DFT results

## bare Ru(0001), reaction Cu(acac)2 → Cu(acac)* + acac* (dissociative adsorption), 1.01 nm² cell
rev-vdW-DF2//r2SCAN+rVV10 results
remark: not checked against measurements
reaction energy relative to the separated reactants: -3.11 eV